{"formula": "NiB₂O₄ (nickel metaborate)", "sg": "C2/c", "xc": "TASK", "remark": "not the ground state", "largest spin moment on one atom [μB]": 1.754}
{"formula": "AgIrSc₂", "sg": "P4/mmm", "case": "Pb_Ag, 1 in every 8 substituted", "xc": "r2SCAN+SOC", "remark": "doubtful: it includes the strain energy of another functional's geometry", "substitution energy [eV]": 0.2}
{"formula": "AuBa₂P(110) surface", "sg": "Fm3̄m", "case": "11.0 Å slab", "xc": "HSE06", "calculated smallest direct gap [eV]": 1.199}
{"formula": "Be₃CdS₇Zn₃", "sg": "R3m", "case": "Zn_Be⁰ (site 1 of 3), 42 atoms per supercell", "xc": "r²SCAN", "calculated widest gap near the Fermi level [eV]": 2.408, "calculated gap between filled and empty levels [eV]": 2.408}
{"formula": "Hg₂Se₇Zn₅", "sg": "Imm2", "case": "Cu_Hg, 1 in every 4 substituted", "xc": "r²SCAN", "remark": "doubtful: the moment doesn't fit the electron count, so bands are partly filled on this k-mesh", "calculated widest gap near the Fermi level [eV]": 0.679, "calculated gap between filled and empty levels [eV]": 0.000}
{"formula": "TaRh3", "case": "(0001) film, about 11 Å thick", "xc": "HSE06", "work function [eV]": 4.7}
{"formula": "Cu₂SSe₂Si(100) surface", "sg": "Cmc2₁", "case": "11.4 Å slab", "xc": "r²SCAN", "calculated smallest direct gap [eV]": 1.662}
{"formula": "C₂CrO₆Tl", "sg": "R3̄", "case": "Crᵢ⁰, 30-atom cell, μi = μi(pure element)", "xc": "vdW-DF-C09", "remark": "doubtful: it includes the strain energy of another functional's geometry", "formation energy [eV]": 3.3}